First-principles data

RPA+ on HSE06's orbitals run on rock-salt lithium bromide, Li vacancy diffusion, q = -1 finished: migration barrier for a nearest-neighbor hop of 3.87 Å = 0.36 eV
r2SCAN run on zinc-blende ZnS, interstitial Ca diffusion, q = +2 (remark: this method missed its lab check) finished: energy barrier for migration in three dimensions = 0.80 eV
r2SCAN run on 3C-silicon carbide, diffusion of the S_Si-V_Si complex, q = 0, unpaired electrons: 2 (remark: this method missed its lab check) finished: energy barrier for migration in three dimensions = 4.61 eV
HSE06 on a learned potential's paths run on chalcopyrite magnesium silicon phosphide, interstitial Mg diffusion, ion charge: 2, path: the easiest finished: migration barrier = 0.25 eV
r2SCAN run on BAs (space group F-43m), Pd migration by the interstitial mechanism, zinc-blende, charge 0 finished: 3D migration energy barrier E_m = 1.06 eV
HSE06 run on monoclinic hafnia, interstitial K diffusion, q = +1 (remark: this method missed its lab check) finished: [0 1 0] migration barrier = 2.26 eV
r2SCAN run on zinc-blende indium(III) phosphide, interstitial vanadium diffusion, q = +2, unpaired electrons: 3 finished: 3D migration energy barrier E_m = 1.02 eV
RPA+ on r2SCAN's orbitals run on α-quartz silicon dioxide, interstitial C diffusion, q = 0 (remark: The r2SCAN search in 72 sites also met a path whose top is at only about 2.5 eV; The lowest form's or the saddle's largest moves, in the smaller cell and then in HSE06, add up to over 0.8 Å, so HSE06's value is less sure; this method missed its lab check) finished: energy barrier for migration in three dimensions = 3.26 eV
r2SCAN run on Al (space group Fm-3m), Cu migration by the vacancy mechanism, fcc, on Al's site, paired with a vacancy of Al finished: 3D migration energy barrier E_m = 0.66 eV, max. E_TS over solute jumps = 0.66 eV, activation energy for diffusion = 1.42 eV, formation energy of a vacancy = 0.79 eV, binding energy of the solute-vacancy pair (positive when bound) = 0.04 eV; vs expt.: Al (Fm-3m): activation energy of diffusion 126 kJ/mol (for Cu)
r2SCAN on a learned potential's paths run on YTi₂Ga₄ (space group I4/mmm), interstitial Ga diffusion, path: the easiest finished: migration barrier = 0.17 eV
CCSD(T) embedded in RPA+ run on zinc-blende ZnSe, interstitial S diffusion, q = 0 (remark: The program warned of embedding_orbital_count_uncertain; this method missed its lab check) finished: energy barrier for migration in three dimensions = 0.34 eV
HSE06 run on diamond-cubic carbon, interstitial As diffusion, q = -1 (remark: The program warned of excitonic_instability at the lowest form or on the highest hop, so an electronic state may not be the lowest; At the highest saddle the closed shell isn't the lowest electronic state; If the spin changes on the way, to 2 unpaired electrons, the barrier in r2SCAN could be as low as 7.31 eV; If the spin changes on the way, to 2 unpaired electrons, the barrier in HSE06 could be as low as 7.57 eV) finished: 3D migration energy barrier E_m = 8.22 eV
HSE06 run on In2O3 (space group Ia-3), Zr migration by the vacancy mechanism, bixbyite, on In's site, paired with a vacancy of In, charge -2 finished: 3D migration energy barrier E_m = 2.88 eV, max. E_TS over solute jumps = 2.88 eV
HSE06 run on rhombohedral yttrium oxyfluoride, interstitial P diffusion, q = -1 finished: 3D migration energy barrier E_m = 1.10 eV
HSE06 run on hexagonal lanthana, interstitial P diffusion, q = -1 finished: E_mig within the (0 0 1) plane = 1.18 eV
HSE06 run on ZnO, Zn migration by the vacancy mechanism, wurtzite, charge -2 (remark: not checked against measurements) finished: single-hop diffusion barrier at the second-shortest hop distance of 3.24 Å = 1.08 eV
r2SCAN run on anatase titania, interstitial Cu diffusion, q = +1 (remark: this method missed its lab check) finished: energy barrier for migration in three dimensions = 0.57 eV
HSE06 run on zinc-blende boron nitride, interstitial Zn diffusion, q = +2 (remark: this method missed its lab check) finished: energy barrier for migration in three dimensions = 1.67 eV
HSE06 run on zircon-type hafnium orthosilicate, interstitial Ti diffusion, q = +4 (remark: r2SCAN's barrier changed by +0.55 eV from the smaller supercell to the larger, so it may not be converged in the cell's size) finished: [0 0 1] migration barrier = 1.20 eV
r2SCAN run on diamond-cubic germanium, interstitial Sb diffusion, q = +1 finished: energy barrier for migration in three dimensions = 0.80 eV
HSE06 on a learned potential's paths run on Cu₂InGaTe₄ (space group I4̄2m), Cu vacancy diffusion, ion charge: 1, path: the easiest finished: migration barrier = 1.04 eV
RPA+ on HSE06's orbitals run on wurtzite gallium(III) nitride, interstitial Hf diffusion, q = +2 (remark: In r2SCAN a form with the displaced host atom further from the guest, or the host further rearranged, lies up to 0.1 eV below the lowest compact form; this method missed its lab check) finished: E_mig (within the (0 0 1) plane) = 1.75 eV
CCSD(T) embedded in RPA+ run on GeO2, Ag migration by the interstitial mechanism, α-quartz, charge +1 (remark: this method missed its lab check) finished: [0 0 1] migration barrier = 0.13 eV
HSE06 run on ZnTe, Si migration by the interstitial mechanism, zinc-blende, charge +2 (remark: this method missed its lab check) finished: energy barrier for migration in three dimensions = 1.27 eV
r2SCAN run on zinc-blende gallium(III) arsenide, interstitial Si diffusion, q = +2 finished: energy barrier for migration in three dimensions = 1.01 eV
r2SCAN run on SrTiO3 (space group I4/mcm), Si migration by the interstitial mechanism, tetragonal, charge +4 finished: 3D migration energy barrier E_m = 1.46 eV
HSE06 run on tetragonal zirconium dioxide, interstitial N diffusion, q = +3 (remark: The lowest form's or the saddle's largest moves, in the smaller cell and then in HSE06, add up to over 0.8 Å, so HSE06's value is less sure) finished: 3D migration energy barrier E_m = 1.01 eV
RPA+ on r2SCAN's orbitals run on WS2, Co migration by the interstitial mechanism, bulk 2H, charge +1, unpaired electrons: 2 (remark: this method missed its lab check) finished: E_mig (within the (0 0 1) plane) = 0.49 eV
HSE06 run on wurtzite beryllia, interstitial Na diffusion, q = +1 (remark: this method missed its lab check) finished: E_mig (within the (0 0 1) plane) = 0.57 eV
HSE06 run on ordered zinc-blende Si₀.₅Ge₀.₅, interstitial S diffusion, q = 0 (remark: The program warned of excitonic_instability at the lowest form or on the highest hop, so an electronic state may not be the lowest; At the highest saddle the closed shell isn't the lowest electronic state) finished: energy barrier for migration in three dimensions = 1.82 eV
r2SCAN run on NiSi2 (space group Fm-3m), Co migration by the vacancy mechanism, fluorite-type, on Ni's site, paired with a vacancy of Ni (remark: The final single points moved r2SCAN's barrier by +0.30 eV, so it depends on the k-points, or on which electronic state a run finds; In r2SCAN the search met a form with two or more host atoms on other elements' sites, 2.0 eV under the path's top; The r2SCAN search in 96 sites also met a path whose top is at only about 3.0 eV) finished: 3D migration energy barrier E_m = 4.24 eV, max. E_TS over solute jumps = 4.01 eV
HSE06 run on rock-salt magnesia, interstitial P diffusion, q = +3 (remark: this method missed its lab check) finished: energy barrier for migration in three dimensions = 1.85 eV